Calculated properties

## Ti3Hf (space group Amm2)
WC results
D(E) averaged from about 0.2 eV below to about 0.2 eV above EF: 1.118 states/eV per atom
⟨vF⟩: 2.486 10⁵ m/s